Calculated properties

crystal & symmetry & system & theory & remark & calculated band-gap energy [eV] & experiment \\
\hline
BaSrMgS2I2 & Cmmm & - & DFT-HSE06 & - & 3.24 & - \\
Cd$_{2}$FeO$_{3}$Cl & P4/nmm, No. 129 & - & SCAN & - & 0.00 & - \\
Be$_{3}$SeTe$_{2}$ & Cc, No. 9 & - & DFT-HSE06 & - & 2.82 & - \\
C$_{2}$N$_{2}$Te & Cmce, No. 64 & at 4.5 gigapascals & r²SCAN+D3(BJ) & - & 3.01 & - \\
PbTiO3 & Amm2 & - & DFT-HSE06 & - & 3.10 & - \\
SnGe$_{3}$ & I$\bar{4}$2d, No. 122 & - & DFT-HSE06 & doubtful & 0.27 & - \\
Cd$_{2}$BeS$_{2}$Se & Imm2, No. 44 & - & DFT-r2SCAN & - & 2.06 & - \\
HgSnAs$_{2}$ & Fdd2, No. 43 & - & SCAN+rVV10 & - & 0.00 & - \\
FePt$_{2}$ & I4$_{1}$/amd, No. 141 & spins antiparallel between neighbouring (110) planes & HSE12s & - & 0.00 & - \\
Si$_{2}$C$_{3}$ & Imma, No. 74 & +2.4% (010) biaxial strain, out-of-plane dimension fixed & HSE06+D3(BJ) & - & 0.00 & - \\
ZnHg3Se2Te2 & Cmm2 & - & B1WC & doubtful: the k-mesh, or the interpolation on it, may be too coarse & 0.41 & - \\
Au$_{5}$Sn & R32, No. 155 & biaxially strained by +1.5% in the (0001) plane & DFT-HSE06 & - & 0.00 & unstrained Au5Sn (R32): band gap = 0 eV (a metal, no gap) \\